- clean monoclinic ZrO2(-111) slab, surface Zr atom (bonded to 6 O, and to Cl of the adsorbate; 1.0 Å below the adsorbate-free surface's top heavy atom; one of 2 alike) beside intact adsorbed MoO2Cl2, areal coverage of 0.75 per square nanometer: HSE06 ΔSCF on r²SCAN+rVV10 geometries (remark: its lab check passed, but had no case like this; its calibration, in a metal, may not carry over; at best metastable, as a reacted form is lower; less sure for a transition metal in a compound) Zr 3d5/2 XPS peak position on a binding-energy scale zeroed at the adsorbate-free surface's vacuum level and calibrated with one measured line 186.84 eV
- amorphous SiO2 with 4.1 OH per nm², Zr atom (in a molecule with no bond to the surface; bonded to 4 N) of intact adsorbed Zr(NEtMe)4, coverage 0.69 per nm²: PBEsol ΔSCF on r²SCAN+rVV10 geometries (remark: its lab check passed, but had no case like this; one small patch, and a learned potential made the glass; the surface is metastable, as it has a lower form; its calibration, in a metal, may not carry over; at best metastable, as a reacted form is lower; less sure for a transition metal in a compound) Zr 3d5/2 XPS peak position on a binding-energy scale zeroed at the adsorbate-free surface's vacuum level and calibrated with one measured line 185.69 eV